[transition-state theory on r2SCAN+rVV10] clean W(110), tetrakis(dimethylamido)hafnium adsorbed on a full inhibitor layer of CF3C2H4SH (bound by CF3C2H4SH → C3H4SF3* + ½ H2; 6.1 per nm²), less one molecule per cell,, 1.48 nm² slab cell, gas phase at 10 Pa (remark: not checked against measurements; the reference layer relaxed to a lower form; with estimated vibrations): log10 of the equilibrium fractional coverage by the intact molecule at 250 °C, ignoring reactions = -10.0
[HSE06-D3(BJ)//r2SCAN+rVV10] amorphous HfO2 with 6.7 OH per nm², reaction O-H* + GaCl3 → O-GaCl2* + HCl at a full inhibitor layer of (dimethylamino)trimethylsilane (bound by SiMe3(NMe2) + H* → SiC3H9* + C2H7N; 2.5 per nm²), 1.19 nm² cell (remark: not checked against measurements; one patch of a glass that a learned potential made): overall energy change of reaction from isolated reactants to isolated products = -0.68 eV